[v2-sregTM] YIrSi (space group Pnma): density of states within about 0.4 eV of the Fermi level = 0.420 states/eV per atom
[optB88-vdW] TiWCr2N2 (space group P4mm), S substituting for N (next to 1 Cr, 1 Ti and 4 W), 1 in 8: density of states within about 0.4 eV of the Fermi level = 0.522 states/eV per atom
[optPBE-vdW] Pt2GeSi (space group Pmc21): density of states within about 0.4 eV of the Fermi level = 0.267 states/eV per atom
[r²SCAN+rVV10] LuNiIn2 (space group Cmcm): density of states within about 0.4 eV of the Fermi level = 0.388 states/eV per atom
[GAM] Lu5Sn3O (space group Fmmm), N substituting for O, 1 in 4: density of states within about 0.4 eV of the Fermi level = 0.586 states/eV per atom
[rev-vdW-DF2] Rh4SrSi3 (space group P4/mmm), neutral antisite silicon on the rhodium sublattice (Si_Rh), 32-atom cell: density of states within about 0.4 eV of the Fermi level = 0.377 states/eV per atom
[HISS] Sn5Nb (space group Pmma): density of states within about 0.4 eV of the Fermi level = 0.345 states/eV per atom
[HSE12] MnYSi (space group Pnma): density of states within about 0.4 eV of the Fermi level = 0.452 states/eV per atom, largest spin moment on one atom = 4.237 μB
[PBEsol] Pt2Ta (space group Immm), neutral missing platinum atom (V_Pt), 27-atom cell: density of states within about 0.4 eV of the Fermi level = 0.538 states/eV per atom
[rVV10] TaZrSe2Te2 (space group P-3m1): density of states within about 0.4 eV of the Fermi level = 0.421 states/eV per atom
[r2SCAN] MoVO5 (space group P4/n), antimony at the molybdenum position (Sb_Mo), 1 in 4: density of states within about 0.4 eV of the Fermi level = 0.157 states/eV per atom, spin polarisation near the Fermi level = 99.89 %, net spin moment of the cell = 3 μB, largest spin moment on one atom = 0.549 μB
[HSE06] AuBa8N2 (space group C2/m), strontium at the barium position (Sr_Ba) (6-fold site), 6.25% Sr: density of states within about 0.4 eV of the Fermi level = 0.699 states/eV per atom